Simulation summary

formula & case & theory & remark & result \\
\hline
dissociation of adsorbed SiHCl into adsorbed SiH and Cl on Rh(100) & - & r2SCAN+rVV10//rev-vdW-DF2 & the same calculation in rev-vdW-DF2 missed its lab check; the saddle is mainly another motion than the bond's breaking & Ea from the adsorbed reactant 0.00 eV \\
the reaction Ni(CH2CHCH2)(Cp)* → Ni(cyclo[CCHCHCHCH])(CH2CHCH2)* + H* on Ni/Si-terminated NiSi(111) precovered with 4.3 I per nm² & 1.16 nm² cell & r2SCAN+rVV10//rev-vdW-DF2 & the same calculation in rev-vdW-DF2 missed its lab check on clean surfaces' barriers; the layer rearranges into a higher form than its reference, and a lower one may exist; the barrier may be too high, as the path starts above the reactants' lowest state & Ea from the adsorbed reactant 0.95 eV \\
reaction AlCl3* → AlCl2* + Cl* on Al-terminated γ-TiAl(110) precovered with 17.5 Al per nm² & 1.37 nm² cell & r2SCAN+rVV10//rev-vdW-DF2 & the same calculation in rev-vdW-DF2 missed its lab check on clean surfaces' barriers; the slab's lower magnetic state isn't used & Ea from the adsorbed reactant 0.23 eV; ETS − E(gas-phase reactant) -1.29 eV; ETS(covered) − ETS(clean), both relative to the gas phase 0.56 eV \\
reaction Ni(tmeda)Cl2* → Ni(tmeda)Cl* + Cl* on Al/Ni-terminated NiAl(110) precovered with 3.0 CH3CH(CH2)CH3 per nm² & 1.64 nm² cell, tmeda: tetramethylethylenediamine & rev-vdW-DF2 & this method missed its lab check on clean surfaces' barriers; the barrier may be far too high, as the path may not begin at the reactant's lowest pose & Ea from the adsorbed reactant 0.44 eV; ETS(covered) − ETS(clean), both relative to the gas phase 0.58 eV \\
dmbd release from adsorbed Ru(dmbd)(CO)3, Ru(dmbd)(CO)3* → Ru(CO)3* + dmbd*, on Ru(0001) at a NH precoverage of 3.8 nm⁻² & 1.59 nm² cell, dmbd: 2,3-dimethylbutadiene & rev-vdW-DF2 & this method missed its lab check on clean surfaces' barriers; a ligand is bound by another atom than usual; a lower path may have been missed; only an estimate, as no saddle converged & Ea from the adsorbed reactant 1.83 eV \\
reaction Zr(C2H5)CpCl2* → ZrCpCl2* + C2H5* on Al-terminated D023-ZrAl3(110) & - & optB88-vdW//rev-vdW-DF2 & the same calculation in rev-vdW-DF2 missed its lab check; a bond is so stretched that an adsorbate may be little more than its pieces & Ea from the adsorbed reactant 0.01 eV \\
the reaction Ni(cyclo[C(CHCH3)CHCHCHCH])* → Ni* + cyclo[C(CHCH3)CHCHCHCH]* on Al-terminated Ni2Al3(10-11) & - & RPBE//rev-vdW-DF2 & the surface itself rearranges & Ea from the adsorbed reactant 1.49 eV \\
reaction Co(iPr-amd)2* → Co(CH3CH(CH3)NC(CH2)NCH(CH3)CH3)(iPr-amd)* + H* on Si-terminated CoSi2(111) precovered with 6.1 H per nm² & 1.49 nm² cell, iPr-amd: N,N'-diisopropylacetamidinate & rev-vdW-DF2 & this method missed its lab check on clean surfaces' barriers & Ea from the adsorbed reactant 0.85 eV \\
the reaction Cu(P(CH3)3)(Cp)* → Cu(P(CH3)3)* + (Cp)* on Al-terminated θ-CuAl2(001) precovered with 15.9 Al per nm² & 1.83 nm² cell & rev-vdW-DF2 & this method missed its lab check on clean surfaces' barriers; an adsorbed state may be short-lived; the saddle has no imaginary mode on a rigid slab; the saddle is mainly another motion than the bond's breaking & Ea from the adsorbed reactant 0.20 eV \\
bond cleavage in CH3CH(CH3)OH* yielding CH3C(CH3)OH* and H* on the (111) facet of Ir after preadsorption of 1.9 C5H4Et per nm² & 1.61 nm² cell & RPBE//rev-vdW-DF2 & - & Ea from the adsorbed reactant 1.02 eV \\
MoI4* dissociation into MoI3* and I* on Si-terminated Mo3Si(110) with 14.8 preadsorbed H atoms per nm² & 1.35 nm² cell & optB88-vdW//rev-vdW-DF2 & the same calculation in rev-vdW-DF2 missed its lab check on clean surfaces' barriers; the layer rearranges into a higher form than its reference, and a lower one may exist; an adsorbed state may be short-lived & Ea from the adsorbed reactant 0.59 eV \\
SiH2Cl2(ads) → SiHCl2(ads) + H(ads) on Si-terminated TaSi2(10-12), N(CH3)2-precovered at 3.9 nm⁻² & 1.53 nm² cell & optB88-vdW//rev-vdW-DF2 & the same calculation in rev-vdW-DF2 missed its lab check on clean surfaces' barriers; an adsorbed state may be short-lived; it may split as it lands; the layer rearranges into a higher form than its reference, and a lower one may exist; getting through the layer probably has a higher barrier & Ea from the adsorbed reactant 0.40 eV \\
reaction Mo((CH3)3CN)2(N(CH3)2)2* → Mo((CH3)3CN)2(N(CH3)2)* + N(CH3)2* on Mo(321) precovered with 9.0 NH per nm² & 1.67 nm² cell & RPBE//rev-vdW-DF2 & the layer rearranges into a higher form than its reference, and a lower one may exist; it may split as it lands; the search may have missed a lower arrangement of the layer; the reactant is unbound in this method, so this means little & Ea from the adsorbed reactant 0.48 eV \\
reaction SiH3N(CH3)2* → SiH2N(CH3)2* + H* on Si-terminated tetragonal WSi2(112) precovered with 4.8 CH3 per nm² & 1.24 nm² cell & r2SCAN+rVV10//rev-vdW-DF2 & the same calculation in rev-vdW-DF2 missed its lab check on clean surfaces' barriers; the surface itself rearranges & Ea from the adsorbed reactant 1.35 eV; ETS − E(gas-phase reactant) 1.01 eV \\
W(C2H4)Br(a) → WBr(a) + C2H4(a) on the tungsten (110) surface & - & rev-vdW-DF2 & this method missed its lab check & Ea from the adsorbed reactant 1.53 eV \\
MoO2Br2(a) → MoO2Br(a) + Br(a) on Si-terminated t-MoSi2(112) predosed to a coverage of 5.6 I atoms/nm² & 1.24 nm² cell & rev-vdW-DF2 & this method missed its lab check on clean surfaces' barriers; the surface itself rearranges; the layer rearranges into a higher form than its reference, and a lower one may exist; the search may have missed a lower arrangement of the layer & Ea from the adsorbed reactant 1.23 eV; ETS − E(gas-phase reactant) -1.09 eV; ETS(covered) − ETS(clean), both relative to the gas phase 1.84 eV \\